formula  space group  case  method  remark  surface energy per unit area [J/m²]
Fe3Ga2 (10-11)  R-3m, no. 166  d_slab = 10.1 Å  PET-OMat-S (machine-learned potential)  -  1.54
Ba2HfS2Se2 (100)  I4/mmm, no. 139  d_slab = 12.3 Å  r2SCAN+rVV10  -  0.70
Ti3Ni  Cmcm  (001) surface, 4.1 Å film  GGA-PBEsol  -  1.97
LaYGe3  Cmcm  (001) surface, 4.0 Å film  PET-MAD-S 1.6 (machine-learned potential)  -  0.95
InBiSe2 (11-20)  R3m, no. 160  d_slab = 8.4 Å  optB86b-vdW  doubtful: it includes the strain energy of another functional's geometry  0.44
ScBiO3 (001)  P2_1/c, no. 14  d_slab = 11.3 Å  r2SCAN+rVV10  -  0.69
Ti2Ni2CuAl5 (100)  P4/mbm, no. 127  d_slab = 17.4 Å  GGA-PBEsol  -  2.10
hafnium(IV) nitride (11-20)  R-3m, no. 166  d_slab = 5.1 Å  PET-OMat-S (machine-learned potential)  -  2.22
La3Rh2PtSn3 (10-10)  P-62m, no. 189  d_slab = 19.4 Å  r2SCAN+SOC  doubtful: it includes the strain energy of another functional's geometry  1.09
YCuP (11-20)  P-6m2, no. 187  d_slab = 5.8 Å  r²SCAN  -  1.54
SrZnGa2 (001)  Cmcm, no. 63  d_slab = 13.4 Å  HSE  doubtful: it includes the strain energy of another functional's geometry  0.44
ordered AlP0.5Sb0.5 (11-20)  R3m, no. 160  d_slab = 4.1 Å  r2SCAN+D3(BJ)-ATM+SOC  doubtful: it includes the strain energy of another functional's geometry  0.64
Nb7Fe6  R-3m  (10-11) surface, 12.6 Å film  MACE-MPA-0 (machine-learned potential)  -  2.39
Cs2SeCl6  Fm-3m  (110) surface, 14.5 Å film  DFT-LDA  doubtful: it includes the strain energy of another functional's geometry  0.14
Ir2CoGe4 (110)  C2/m, no. 12  d_slab = 9.8 Å  HISS+SOC  doubtful: it includes the strain energy of another functional's geometry  1.67
La2YO3 (10-10)  P-3m1, no. 164  d_slab = 12.1 Å  BEEF-vdW  doubtful: it includes the strain energy of another functional's geometry  1.06
potassium hydrogen selenite (110)  P-1, no. 2  d_slab = 10.0 Å  r2SCAN+D4  -  0.33
VCr8 (110)  I4/mmm, no. 139  d_slab = 12.0 Å  r²SCAN  -  3.58
LaPd2Ga (11-20)  P6_3/mmc, no. 194  d_slab = 11.0 Å  GGA-PBEsol  -  1.22
UIrAl (10-10)  P-62m, no. 189  d_slab = 17.7 Å  MACE-MPA-0 (machine-learned potential)  -  1.65
Zr2Sn  P63/mmc  (11-20) surface, 10.0 Å film  r2SCAN+D3(BJ)-ATM  -  1.59
LaPdGeP (100)  P4/nmm, no. 129  d_slab = 12.5 Å  HSE12s  doubtful: it includes the strain energy of another functional's geometry  1.17
ordered Hf0.5Zr1.5Pd (110)  P4mm, no. 99  d_slab = 7.0 Å  MS-PBEl  doubtful: it includes the strain energy of another functional's geometry  1.82
Hf2CN (110)  P4/nmm, no. 129  d_slab = 9.1 Å  r²SCAN  -  1.70